Mn2Ga2Si in P-3m1
functional: r²SCAN
size of the Ga NMR quadrupolar coupling C_Q: 33.5 MHz
position of the highest-frequency peak in the gallium NQR spectrum: 16.8 MHz
V_zz(Si): 8.30 ×10²¹ V/m²
electric field gradient asymmetry η at the silicon nucleus: 0.00

Sr4Ta3O10 in I4/mmm
functional: r²SCAN
Fermi-level DOS projected onto Sr 4d orbitals (per eV per Sr atom): 0.10
Fermi-level DOS projected onto Ta 5d orbitals (per eV per Ta atom): 0.96
Fermi-level DOS projected onto O 2p orbitals (per eV per O atom): 0.050

TiVMo4 in C2/m
functional: r²SCAN
lightness (L*): 82
CIELAB a*: -1
color parameter b*: 1
CIELAB chroma C*: 1

ZrCo6Ge6 in P6/mmm
functional: r²SCAN
absorption cross section per unit volume of a small sphere in water from 400 to 700 nm: 12 μm²/μm³
absorption cross section per unit volume of a small sphere in water from 700 to 1350 nm: 6.0 μm²/μm³

LaYTe2 in R3m
functional: r²SCAN+rVV10
ω_p: 2.02 eV
Fermi-surface rms average of v_F: 3.68 ×10⁵ m/s
figure of merit ρ_0λ: 47.1 ×10⁻¹⁶ Ω m²
smallest intraband plasma frequency: 1.64 eV
ħω_p (max): 2.18 eV
product of bulk resistivity and mean free path (ρ_0λ) along the optimal axis: 42.4 ×10⁻¹⁶ Ω m²

Tl2PbZrS4 in C2/c
functional: r²SCAN+rVV10
thallium 6s occupation number per atom: 1.9
band center ε_6s − E_VBM of occupied Tl states: -4.66 eV
thallium 6p occupation number per atom: 0.9
lead 6s occupation number per atom: 1.9
band center ε_6s − E_VBM of occupied Pb states: -7.11 eV
lead 6p occupation number per atom: 1.5

Mn2RuZnN in P4/mmm
functional: r²SCAN
shortest Mn–N distance: 1.95 Å
shortest Ru–N distance: 2.02 Å
shortest Ru–Zn distance: 2.75 Å

Y2InAs in R-3m
functional: r²SCAN+rVV10
ρλ along the worst axis: 31.0 ×10⁻¹⁶ Ω m²

Pt3Bi2Sb in Cmcm
functional: r²SCAN
platinum 5d occupation number per atom: 9.1
mean energy of the filled platinum 5d states measured from the Fermi level: -3.51 eV
bismuth 6s occupation number per atom: 1.9
mean energy of the filled bismuth 6s states measured from the Fermi level: -11.09 eV
bismuth 6p occupation number per atom: 3.0
mean energy of the filled bismuth 6p states measured from the Fermi level: -3.76 eV

ScO (scandium monoxide) in P6_3/m
functional: r²SCAN
avg. Bader charge (Sc): 1.53 e
avg. Bader charge (O): -1.48 e

FePt3Al in C2/c
functional: r²SCAN
bulk modulus B: 215 GPa

Ba3Pt2Sn3 in Cmcm
functional: r²SCAN
ρλ along the worst axis: 67.2 ×10⁻¹⁶ Ω m²